Computed values

- LaRu2P2 (I4/mmm): PBEsol E$_{f}$ -1.09 eV atom⁻¹
- TaRh (Cmcm): HSE06 E$_{f}$ -0.63 eV atom⁻¹
- cubic perovskite KTO: BLYP theoretical VBM–CBM gap 1.98 eV [experimental value: band gap 3.5 eV (perovskite, approximate)]
- Hg$_{2}$SeTe (P3m1, No. 156): HISS+SOC (remark: doubtful: the k-points may have missed a band edge, or a crossing of bands) theoretical VBM–CBM gap 0.34 eV